Calculated properties

crystal & space group & functional & volume [Å³ per atom] \\
\hline
Nb3C2 & P4/mbm & LDA & 12 \\